At the DFT (r2SCAN) level, a (10-10) slab of rhombohedral SnPd₅ in R32, No. 155 (4.2 Å film) shows a surface energy of 1.59 J/m2.
According to DFT (r2SCAN), a (100) slab of orthorhombic Pt₅Ti in Cmmm, No. 65 (3.9 Å film) has a surface energy of 2.25 J/m2.
At the hybrid DFT (HSE06) level, a (110) slab of monoclinic Ti₆N₅ in C2/m, No. 12 (8.5 Å film) (remark: doubtful: it includes the strain energy of another functional's geometry) shows a surface energy of 2.62 J/m2.
According to DFT (LDA), a (100) slab of tetragonal CuSrSeF in P4/nmm, No. 129 (8.0 Å film) (remark: doubtful: it includes the strain energy of another functional's geometry) has a surface energy of 0.66 J/m2.
According to DFT (r2SCAN), a (100) slab of orthorhombic Pd₂SrSb in Pnma, No. 62 (7.8 Å film) has a surface energy of 1.01 J/m2.
According to BEEF-vdW, a (311) slab of cubic dicalcium stannide in Fm-3m, No. 225 (11.3 Å film) (remark: doubtful: it includes the strain energy of another functional's geometry) has a surface energy of 0.94 J/m2.
At the DFT (r2SCAN) level, a (110) slab of tetragonal Co₄Fe in I4/m, No. 87 (4.4 Å film) shows a surface energy of 2.84 J/m2.
According to DFT-PBEsol, a (100) slab of tetragonal CrPdO₄ in I4₁md, No. 109 (9.5 Å film) has a surface energy of 0.52 J/m2.